YSc$_5$Ni$_4$ (P4/mmm, no. 123) by DFT (r2SCAN) → plasma frequency 4.75 eV, rms Fermi velocity ⟨v_F²⟩^(1/2) 4.17 ×10⁵ m/s, ρ$_0$ × λ 9.71 ×10⁻¹⁶ Ω m², lowest plasma frequency ω$_p$ 4.30 eV, ħω_p (max) 4.95 eV, ρ$_{0λ}$ along the best axis 9.03 ×10⁻¹⁶ Ω m²
LaMgPt$_2$ (R$\bar{3}$m, no. 166) by DFT (r2SCAN) → plasma frequency 4.28 eV, rms Fermi velocity ⟨v_F²⟩^(1/2) 6.97 ×10⁵ m/s, ρ$_0$ × λ 19.8 ×10⁻¹⁶ Ω m², lowest plasma frequency ω$_p$ 3.40 eV, ħω_p (max) 4.66 eV, ρ$_{0λ}$ along the best axis 16.9 ×10⁻¹⁶ Ω m²
Ni$_6$Pt$_5$Ge (Immm, no. 71) by DFT (r2SCAN) → plasma frequency 4.31 eV, rms Fermi velocity ⟨v_F²⟩^(1/2) 2.89 ×10⁵ m/s, ρ$_0$ × λ 10.9 ×10⁻¹⁶ Ω m², lowest plasma frequency ω$_p$ 4.31 eV, ħω_p (max) 4.32 eV, ρ$_{0λ}$ along the best axis 9.53 ×10⁻¹⁶ Ω m²
Zr$_6$TiGa$_2$ (P$\bar{6}$2m, no. 189) by DFT (r2SCAN) → plasma frequency 2.82 eV, rms Fermi velocity ⟨v_F²⟩^(1/2) 2.90 ×10⁵ m/s, ρ$_0$ × λ 18.9 ×10⁻¹⁶ Ω m², lowest plasma frequency ω$_p$ 2.79 eV, ħω_p (max) 2.88 eV, ρ$_{0λ}$ along the best axis 18.1 ×10⁻¹⁶ Ω m²
Ba$_2$Co$_{12}$Si$_7$ (P$\bar{6}$, no. 174) by DFT (r2SCAN) → plasma frequency 1.83 eV, rms Fermi velocity ⟨v_F²⟩^(1/2) 1.62 ×10⁵ m/s, ρ$_0$ × λ 26.8 ×10⁻¹⁶ Ω m², lowest plasma frequency ω$_p$ 1.45 eV, ħω_p (max) 2.41 eV, ρ$_{0λ}$ along the best axis 16.4 ×10⁻¹⁶ Ω m²
PdPt2Sn6 (P-3m1) by DFT (r2SCAN) → plasma frequency 5.65 eV, rms Fermi velocity ⟨v_F²⟩^(1/2) 9.87 ×10⁵ m/s, ρ$_0$ × λ 15.8 ×10⁻¹⁶ Ω m², lowest plasma frequency ω$_p$ 5.23 eV, ħω_p (max) 5.84 eV, ρ$_{0λ}$ along the best axis 14.5 ×10⁻¹⁶ Ω m²
Mn$_2$RuGe (F$\bar{4}$3m, no. 216) by DFT (r2SCAN) → plasma frequency 2.73 eV, rms Fermi velocity ⟨v_F²⟩^(1/2) 2.38 ×10⁵ m/s, ρ$_0$ × λ 17.5 ×10⁻¹⁶ Ω m²
HfTi$_2$Ni$_2$Pd$_2$As$_4$ (Pm, no. 6) by DFT (r2SCAN) → plasma frequency 0.87 eV, rms Fermi velocity ⟨v_F²⟩^(1/2) 2.08 ×10⁵ m/s, ρ$_0$ × λ 142 ×10⁻¹⁶ Ω m², lowest plasma frequency ω$_p$ 0.61 eV, ħω_p (max) 1.12 eV, ρ$_{0λ}$ along the best axis 84.1 ×10⁻¹⁶ Ω m²
WNi$_3$Rh (P2$_1$/m, no. 11) by DFT (r2SCAN) → plasma frequency 2.54 eV, rms Fermi velocity ⟨v_F²⟩^(1/2) 1.95 ×10⁵ m/s, ρ$_0$ × λ 16.4 ×10⁻¹⁶ Ω m², lowest plasma frequency ω$_p$ 1.89 eV, ħω_p (max) 3.21 eV, ρ$_{0λ}$ along the best axis 11.2 ×10⁻¹⁶ Ω m²
La$_4$PdAu$_3$ (Pmm2, no. 25) by DFT (r2SCAN) → plasma frequency 3.86 eV, rms Fermi velocity ⟨v_F²⟩^(1/2) 4.34 ×10⁵ m/s, ρ$_0$ × λ 15.2 ×10⁻¹⁶ Ω m², lowest plasma frequency ω$_p$ 3.48 eV, ħω_p (max) 4.17 eV, ρ$_{0λ}$ along the best axis 13.8 ×10⁻¹⁶ Ω m²
Zr$_4$In$_2$BN (P$\bar{3}$m1, no. 164) by DFT (r2SCAN) → plasma frequency 3.27 eV, rms Fermi velocity ⟨v_F²⟩^(1/2) 4.48 ×10⁵ m/s, ρ$_0$ × λ 21.3 ×10⁻¹⁶ Ω m², lowest plasma frequency ω$_p$ 1.92 eV, ħω_p (max) 3.77 eV, ρ$_{0λ}$ along the best axis 16.5 ×10⁻¹⁶ Ω m²
L21 Co$_2$FeAl by DFT (r2SCAN) → plasma frequency 5.71 eV, rms Fermi velocity ⟨v_F²⟩^(1/2) 7.96 ×10⁵ m/s, ρ$_0$ × λ 12.9 ×10⁻¹⁶ Ω m², current spin polarisation P 99 %
Ca2VPt3Si4 (P-4m2) by DFT (r2SCAN) → plasma frequency 2.06 eV, rms Fermi velocity ⟨v_F²⟩^(1/2) 2.45 ×10⁵ m/s, ρ$_0$ × λ 30.6 ×10⁻¹⁶ Ω m², lowest plasma frequency ω$_p$ 1.31 eV, ħω_p (max) 2.35 eV, ρ$_{0λ}$ along the best axis 23.8 ×10⁻¹⁶ Ω m²
CeNi$_2$Sb$_2$ (P4/nmm, no. 129) by DFT (r2SCAN) → plasma frequency 3.10 eV, rms Fermi velocity ⟨v_F²⟩^(1/2) 4.01 ×10⁵ m/s, ρ$_0$ × λ 21.4 ×10⁻¹⁶ Ω m², lowest plasma frequency ω$_p$ 2.44 eV, ħω_p (max) 3.39 eV, ρ$_{0λ}$ along the best axis 17.8 ×10⁻¹⁶ Ω m²
La$_5$Ni$_2$Pd$_5$ (C2/m, no. 12) by DFT (r2SCAN) → plasma frequency 2.83 eV, rms Fermi velocity ⟨v_F²⟩^(1/2) 3.21 ×10⁵ m/s, ρ$_0$ × λ 21.1 ×10⁻¹⁶ Ω m², lowest plasma frequency ω$_p$ 2.56 eV, ħω_p (max) 2.99 eV, ρ$_{0λ}$ along the best axis 18.8 ×10⁻¹⁶ Ω m²
SrMg$_3$In$_2$ (C2/m, no. 12) by DFT (r2SCAN) → plasma frequency 3.82 eV, rms Fermi velocity ⟨v_F²⟩^(1/2) 6.37 ×10⁵ m/s, ρ$_0$ × λ 22.9 ×10⁻¹⁶ Ω m², lowest plasma frequency ω$_p$ 2.80 eV, ħω_p (max) 4.48 eV, ρ$_{0λ}$ along the best axis 16.7 ×10⁻¹⁶ Ω m²
MnPt$_5$ (P4/mmm, no. 123) by DFT (r2SCAN) → plasma frequency 4.83 eV, rms Fermi velocity ⟨v_F²⟩^(1/2) 3.42 ×10⁵ m/s, ρ$_0$ × λ 9.14 ×10⁻¹⁶ Ω m², lowest plasma frequency ω$_p$ 2.83 eV, ħω_p (max) 5.56 eV, ρ$_{0λ}$ along the best axis 7.30 ×10⁻¹⁶ Ω m²
NbAl (P4/mmm, no. 123) by DFT (r2SCAN) → plasma frequency 5.89 eV, rms Fermi velocity ⟨v_F²⟩^(1/2) 6.52 ×10⁵ m/s, ρ$_0$ × λ 10.1 ×10⁻¹⁶ Ω m², lowest plasma frequency ω$_p$ 5.37 eV, ħω_p (max) 6.81 eV, ρ$_{0λ}$ along the best axis 8.17 ×10⁻¹⁶ Ω m²
TiV2Mo6 (C2/m) by DFT (r2SCAN) → plasma frequency 5.40 eV, rms Fermi velocity ⟨v_F²⟩^(1/2) 5.17 ×10⁵ m/s, ρ$_0$ × λ 9.80 ×10⁻¹⁶ Ω m², lowest plasma frequency ω$_p$ 5.05 eV, ħω_p (max) 5.82 eV, ρ$_{0λ}$ along the best axis 8.50 ×10⁻¹⁶ Ω m²
Mo$_3$Mn$_3$N (Fd$\bar{3}$m, no. 227) by DFT (r2SCAN) → plasma frequency 1.90 eV, rms Fermi velocity ⟨v_F²⟩^(1/2) 2.22 ×10⁵ m/s, ρ$_0$ × λ 32.1 ×10⁻¹⁶ Ω m², current spin polarisation P 33 %
Yb$_2$Cu$_2$In (P4/mbm, no. 127) by DFT (r2SCAN) → plasma frequency 3.57 eV, rms Fermi velocity ⟨v_F²⟩^(1/2) 3.47 ×10⁵ m/s, ρ$_0$ × λ 14.8 ×10⁻¹⁶ Ω m², lowest plasma frequency ω$_p$ 3.49 eV, ħω_p (max) 3.73 eV, ρ$_{0λ}$ along the best axis 13.9 ×10⁻¹⁶ Ω m²
ZrNbAlC (P63mc) by DFT (r2SCAN) → plasma frequency 3.59 eV, rms Fermi velocity ⟨v_F²⟩^(1/2) 5.00 ×10⁵ m/s, ρ$_0$ × λ 20.4 ×10⁻¹⁶ Ω m², lowest plasma frequency ω$_p$ 3.37 eV, ħω_p (max) 3.69 eV, ρ$_{0λ}$ along the best axis 19.7 ×10⁻¹⁶ Ω m²
Hf$_3$Ag (Pm$\bar{3}$n, no. 223) by DFT (r2SCAN) → plasma frequency 4.06 eV, rms Fermi velocity ⟨v_F²⟩^(1/2) 3.74 ×10⁵ m/s, ρ$_0$ × λ 12.1 ×10⁻¹⁶ Ω m²
Co$_2$ZnIn (Pmmm, no. 47) by DFT (r2SCAN) → plasma frequency 6.37 eV, rms Fermi velocity ⟨v_F²⟩^(1/2) 7.83 ×10⁵ m/s, ρ$_0$ × λ 11.3 ×10⁻¹⁶ Ω m², lowest plasma frequency ω$_p$ 6.14 eV, ħω_p (max) 6.73 eV, ρ$_{0λ}$ along the best axis 10.3 ×10⁻¹⁶ Ω m²